Calculated properties

Within SevenNet-0 (machine-learned potential), rhombohedral K4AsF (R-3m) (remark: doubtful: it relaxed to a cell whose proportions differ from the given one's by over 8%) is found to have a V/N of 29.9 Å³ per atom.

Within rigid-ion Morse (force field), rhombohedral MgNiTi2O6 (R3) (at a pressure of 5 GPa) is found to have a V/N of 10.2 Å³ per atom.

tetragonal BaNi2As2 (I4/mmm) (-2.4% uniaxial strain along [110]) was studied in PBEsol, where its V/N equals 19.2 Å³ per atom.

Within PBE+D3(BJ), rhombohedral LiAgCl2 (R-3m) is found to have a V/N of 18.8 Å³ per atom.

Within PBE+U, TlNb2VO8 (C2/c) is found to have a V/N of 12.3 Å³ per atom.

Within PET-OMAD-S+D3(BJ) (machine-learned potential), WMoS4 (P-6m2) (at 1.5 GPa) is found to have a V/N of 16.1 Å³ per atom.

tetragonal CdSnO2 (P4/nmm) was studied in LDA, where its V/N equals 15.3 Å³ per atom.

CsRbPdIBr5 (Imm2) was studied in rev-vdW-DF2, where its V/N equals 34.0 Å³ per atom.